Sc in place of Ti at the 180° domain wall on (100) in tetragonal BaTiO3, with a and b clamped to SrTiO3, charge -1, defect at (0.5, 0.5, 0.5) of the non-polar parent's cell, one defect per 65 Å² of wall, wall moving held flat | HSE06 on r2SCAN+rVV10 geometries (remark: not checked against measurements; uncorrected for its images' field, which can attract the wall; may not be converged with the cell's length) | barrier to the wall stepping through the defect in the more favourable direction: 0.206 eV | barrier to the wall stepping through the defect in the less favorable direction: 0.206 eV | largest overall uphill energy for the domain wall to get past the defect, easier of the two directions: 0.467 eV | maximum cumulative energy rise as the domain wall passes the defect, harder direction: 0.468 eV